DFT results

HISS+SOC gives a film, in (100) orientation, of SrAu2Al2 (about 9 Å thick, orientation given in the ordered crystal's axes, with gallium in place of the outermost aluminum) a calculated band gap Eg of 0.0 eV. PBEsol+DMFT predicts that CaRhSiN(100) (space group P4/nmm, #129) (t_film = 5.8 Å) has a calculated band gap Eg of 0.0 eV. HSE06 gives NbNi2 (space group Cmcm, #63) a calculated band gap Eg of 0.0 eV. HSE06 predicts that the (110) surface of Zr2TiAu (space group P4/mmm) (8.8 Å film) has a calculated band gap Eg of 0.0 eV. HSE12s gives CeRuSn(001) (space group C2/m, #12) (t_film = 19.2 Å) a calculated band gap Eg of 0.0 eV. HISS predicts that rhombohedral perovskite praseodymium orthoaluminate has a calculated band gap Eg of 6.0 eV. HSE06 gives the (100) surface of NbPd (space group C2/m) (4.5 Å film) a calculated band gap Eg of 0.0 eV. SOGGA predicts that the (11-20) surface of MoRhCo2 (space group P3m1) (6.6 Å film) has a calculated band gap Eg of 0.0 eV. HSE12s gives a film, in (100) orientation, of K2CdSiTe4 (about 13 Å thick, orientation given in the ordered crystal's axes, with sulfur in place of the outermost tellurium) a calculated band gap Eg of 2.4 eV. PBEsol predicts that the (110) surface of Bi2Pd (space group Fm-3m) (7.2 Å film) has a calculated band gap Eg of 0.0 eV. In the lab, bulk Bi2Pd (α, C2/m) shows a band gap of 0 eV (a metal, no gap). PBEsol gives Ta2Ru(110) (space group P4/mmm, #123) (t_film = 6.7 Å) a calculated band gap Eg of 0.0 eV. r2SCAN predicts that AgCu4Al3 (space group P3m1, #156) has a calculated band gap Eg of 0.0 eV. r2SCAN predicts that a film, in (001) orientation, of CuSn2 (approximately 12 Å thick) has a calculated band gap Eg of 0.0 eV. PBEsol predicts that MgHfZn(100) (space group P4/nmm, #129) (t_film = 4.8 Å) has a calculated band gap Eg of 0.0 eV. HSE06 predicts that Ca2YLu3O8 (space group Cm, #8) has a calculated band gap Eg of 4.7 eV. HSE06 predicts that the (010) surface of PdCo3SiGe3 (space group Cm) (8.9 Å film) has a calculated band gap Eg of 0.0 eV.